Calculated properties

r2SCAN+rVV10 predicts that Ac3ZrSb3Te2 (P63/mcm) has a magnetic moment per atom of 0.0 μB per atom. DFT (r2SCAN) gives SrInON (P63mc) a magnetic moment per atom of 0.0 μB per atom. PBE0 gives CsHBr2 (I4/mcm) a magnetic moment per atom of 0.0 μB per atom. r2SCAN+rVV10 gives Ba(BH4)Br (R3m) a magnetic moment per atom of 0.0 μB per atom. DFT (r2SCAN) predicts that Cs2Au3Zn3 (P3m1) has a magnetic moment per atom of 0.0 μB per atom. DFT (r2SCAN) predicts that KSbS2 (C2/c, monoclinic) has a magnetic moment per atom of 0.0 μB per atom. DFT-PBEsol gives Na3Sm2(BO3)3 (Ima2) (remark: 4f moments left out) a magnetic moment per atom of 0.0 μB per atom. DFT-PBEsol gives Mg3Ge (Fm-3m) a magnetic moment per atom of 0.0 μB per atom. DFT (r2SCAN) gives LaBr3(ClO2)2 (C2/m) a magnetic moment per atom of 0.0 μB per atom. r2SCAN+rVV10 predicts that cotunnite-type CaCl2 has a magnetic moment per atom of 0.0 μB per atom. r2SCAN+rVV10 predicts that CaZn(AsO4)(OH) (P212121) has a magnetic moment per atom of 0.0 μB per atom. r2SCAN+rVV10 predicts that K3ZnH5 (I4/mcm) has a magnetic moment per atom of 0.0 μB per atom. r2SCAN+rVV10 predicts that AlHSe (P3m1, trigonal) has a magnetic moment per atom of 0.0 μB per atom. DFT (r2SCAN) gives NaBiMgO4 (Imma) a magnetic moment per atom of 0.0 μB per atom. DFT-PBE predicts that Pt3TlInSe2 (R-3m) has a magnetic moment per atom of 0.0 μB per atom. DFT (r2SCAN) predicts that ThHf(CN2)N2 (Cmcm, orthorhombic) has a magnetic moment per atom of 0.0 μB per atom. r2SCAN+D4 gives C2H2O4 (P21/c) a magnetic moment per atom of 0.0 μB per atom. DFT (r2SCAN) gives ZrCu2Be3 (Cmmm, orthorhombic) a magnetic moment per atom of 0.0 μB per atom. r2SCAN+rVV10 predicts that Ra2P2Se6 (R-3m, rhombohedral) has a magnetic moment per atom of 0.0 μB per atom. r2SCAN+rVV10 gives Ba2BiSbBr2 (P-4m2, tetragonal) a magnetic moment per atom of 0.0 μB per atom. DFT (r2SCAN) gives distorted perovskite SrHfS3 a magnetic moment per atom of 0.0 μB per atom. DFT (r2SCAN) predicts that ScCuSn (F-43m, cubic) has a magnetic moment per atom of 0.0 μB per atom. DFT (r2SCAN) gives ScIn4N5 (Cmc21, orthorhombic) a magnetic moment per atom of 0.0 μB per atom. DFT (r2SCAN) predicts that ZrNiIr2 (P4/mmm, tetragonal) has a magnetic moment per atom of 0.0 μB per atom.